Computed values

Task: estimate the PBEsol result for HfZr3O8 (Pmm2).
Answer: length of lattice vector a 3.578 Å, b 7.155 Å and c-axis length 5.164 Å

Task: estimate the PBEsol result for In2CuAu3 (P4mm).
Answer: length of lattice vector a 3.521 Å, c-axis length 8.571 Å, mass density 13.82 g/cm^3, average distance from each atom to its closest neighbor 2.766 Å and minimum nearest-neighbour distance 2.693 Å

Q: What does PBE give for Sn substituting for Si (site 4 of 4) in GeSi2N4 (Pm) (1 in 8)?
A: The length of lattice vector a is 7.931 Å, the b is 3.029 Å, the c-axis length is 7.890 Å, the avg. dopant–NN distance (4 neighbors) is 2.000 Å and the lattice volume change on a per-atom basis is 4.179 %.

Q: What does PBEsol give for Cs2HfS3 (P21/m)?
A: The length of lattice vector a is 8.265 Å, the b is 3.856 Å, the c-axis length is 10.81 Å, the mass density is 5.248 g/cm^3, the average distance from each atom to its closest neighbor is 2.761 Å and the β (conventional cell) is 97.09 °.

Q: What does PBE+D3(BJ) give for arsenic substituting for sulfur (next to 3 Ta) in ordered Ta0.5Nb0.5S2 (P-6m2) (1 in 16)?
A: The length of lattice vector a is 3.307 Å, the c-axis length is 11.43 Å, the avg. dopant–NN distance (3 neighbors) is 2.606 Å and the lattice volume change on a per-atom basis is -1.102 %.

Task: estimate the r2SCAN result for Hg substituting for Ga (site 1 of 4) in InGa2AlAs4 (R3m) (1 in 12).
Answer: length of lattice vector a 4.093 Å, c-axis length 80.63 Å, avg. dopant–NN distance (4 neighbors) 2.618 Å and lattice volume change on a per-atom basis 0.748 %

Q: What does PBE give for YB2C2 (C2/m)?
A: The length of lattice vector a is 7.561 Å, the b is 7.572 Å and the c-axis length is 3.576 Å.

Q: What does PBE+D3(BJ) give for P substituting for Se (next to 2 Hf and 1 Zr) in HfZrSe4 (P21/m) (6.25% P)?
A: The length of lattice vector a is 8.863 Å, the b is 3.710 Å, the c-axis length is 8.727 Å, the avg. dopant–NN distance (3 neighbors) is 2.538 Å and the lattice volume change on a per-atom basis is -1.841 %.

Q: What does PBE give for 8H-ZnS?
A: The length of lattice vector a is 3.848 Å and the c-axis length is 25.17 Å.
In the lab, ZnS (P63mc) shows a = 3.82, c = 24.96 Å (8H).

Q: What does PBE give for sulfur substituting for selenium in cubic CuSe2 (12.5% S)?
A: The length of lattice vector a is 6.135 Å and the avg. dopant–NN distance (4 neighbors) is 2.435 Å.

Q: What does PBE+D3(BJ) give for chlorine substituting for sulfur (site 1 of 2) in ordered AlSe0.5S0.5 (R3m) (1 in 8)?
A: The length of lattice vector a is 3.638 Å, the c-axis length is 48.04 Å, the avg. dopant–NN distance (3 neighbors) is 2.584 Å and the lattice volume change on a per-atom basis is 0.275 %.

Q: What does PBEsol give for GaAl2P3 (C222)?
A: The length of lattice vector a is 5.465 Å, the b is 16.36 Å and the c-axis length is 5.464 Å.

Q: What does PBE give for ordered In0.4Al0.6Sb (R3m)?
A: The length of lattice vector a is 4.514 Å, the c-axis length is 55.34 Å, the mass density is 4.690 g/cm^3, the average distance from each atom to its closest neighbor is 2.725 Å and the minimum nearest-neighbour distance is 2.685 Å.

Q: What does r2SCAN give for Ta2O5 (Cm)?
A: The length of lattice vector a is 12.67 Å, the b is 7.003 Å, the c-axis length is 7.166 Å, the mass density is 8.155 g/cm^3, the average distance from each atom to its closest neighbor is 1.939 Å and the β (conventional cell) is 121.9 °.
Experiment gives Ta2O5 (phase not stated) a density of 8.2 g/cm³ (given as specific gravity).

Q: What does PBE give for ordered Ge0.75Si0.25 (P3m1)?
A: The length of lattice vector a is 4.005 Å, the c-axis length is 6.609 Å, the mass density is 4.449 g/cm^3, the average distance from each atom to its closest neighbor is 2.450 Å and the closest contact distance among atoms other than hydrogen is 2.443 Å.

Q: What does r2SCAN give for Sr2Br3I (P-6m2)?
A: The length of lattice vector a is 5.287 Å, the c-axis length is 12.19 Å, the mass density is 3.050 g/cm^3, the average distance from each atom to its closest neighbor is 3.010 Å and the avg. distance from Br to its 2 NNs is 3.012 Å.

Q: What does PBE give for Ba substituting for Rb in RbCl (R-3m) (under +1% of biaxial strain in the (111) plane, 25% Ba)?
A: The length of lattice vector a is 5.713 Å, the c-axis length is 6.797 Å, the avg. dopant–NN distance (8 neighbors) is 3.465 Å and the lattice volume change on a per-atom basis is -0.399 %.

Task: estimate the LDA result for Fe3Mn2 (C2/m).
Answer: length of lattice vector a 7.971 Å, b 2.399 Å, c-axis length 5.888 Å, mass density 9.393 g/cm^3, average distance from each atom to its closest neighbor 2.382 Å and β (conventional cell) 119.4 °

Task: estimate the r2SCAN result for indium substituting for cadmium in CdGeP2 chalcopyrite (25% In).
Answer: length of lattice vector a 5.793 Å, c-axis length 10.91 Å, avg. dopant–NN distance (4 neighbors) 2.567 Å and lattice volume change on a per-atom basis 1.872 %

Q: What does PBE give for ordered In0.75Ga0.25N (Pm)?
A: The length of lattice vector a is 5.648 Å, the b is 3.477 Å, the c-axis length is 6.054 Å and the β (conventional cell) is 90.07 °.

Q: What does LDA give for AuCu2Ni (P2/m)?
A: The length of lattice vector a is 4.394 Å, the b is 2.662 Å, the c-axis length is 8.535 Å and the β (conventional cell) is 101.3 °.

Q: What does PBE give for ZnTe (I-4m2) (under +1.2% of biaxial strain in the (001) plane)?
A: The length of lattice vector a is 4.423 Å and the c-axis length is 6.064 Å.

Task: estimate the PBEsol result for ordered TiSi0.75Ge0.25 (P2/m).
Answer: length of lattice vector a 4.289 Å, b 3.617 Å and c-axis length 7.541 Å

Task: estimate the PBE result for GaIn2NAs2 (I-4m2).
Answer: length of lattice vector a 4.005 Å, c-axis length 16.92 Å, mass density 5.667 g/cm^3, average distance from each atom to its closest neighbor 2.375 Å and minimum nearest-neighbour distance 2.286 Å

Q: What does PBEsol give for Cd substituting for Mg (site 6 of 7) in Mg10InAs (Amm2) (10% Cd)?
A: The length of lattice vector a is 9.969 Å, the b is 3.270 Å, the c-axis length is 15.89 Å, the avg. dopant–NN distance (12 neighbors) is 3.104 Å and the lattice volume change on a per-atom basis is -0.959 %.

Q: What does r2SCAN give for In9MgLa2 (P-3m1)?
A: The length of lattice vector a is 6.637 Å and the c-axis length is 8.294 Å.

Q: What does PBEsol give for nitrogen substituting for oxygen (site 2 of 4) in ordered Hf0.5Zr0.5O2 (P2_1) (12.5% N)?
A: The length of lattice vector a is 5.159 Å, the b is 5.200 Å, the c-axis length is 5.265 Å, the avg. dopant–NN distance (3 neighbors) is 2.134 Å and the lattice volume change on a per-atom basis is 1.120 %.

Q: What does PBE+D3(BJ) give for indium substituting for tungsten in ordered W0.5Mo0.5S2 (P-6m2) (1 in 4)?
A: The length of lattice vector a is 3.225 Å, the c-axis length is 11.96 Å, the avg. dopant–NN distance (6 neighbors) is 2.540 Å and the lattice volume change on a per-atom basis is 3.509 %.

Task: estimate the PBEsol result for ordered Mg0.75Zn0.25O (Pm-3m).
Answer: length of lattice vector a 4.229 Å

Task: estimate the PBEsol result for ordered AlP0.5As0.5 (P3m1).
Answer: length of lattice vector a 3.933 Å, c-axis length 6.463 Å, mass density 3.066 g/cm^3, average distance from each atom to its closest neighbor 2.395 Å and avg. distance from P to its 4 NNs 2.389 Å

Q: What does PBE give for AlCuPt2 (P4/mmm)?
A: The length of lattice vector a is 3.998 Å and the c-axis length is 3.532 Å.

Q: What does r2SCAN give for gallium substituting for aluminum in beta-AlNi (3.12% Ga)?
A: The length of lattice vector a is 2.864 Å, the avg. dopant–NN distance (8 neighbors) is 2.480 Å and the lattice volume change on a per-atom basis is 0.082 %.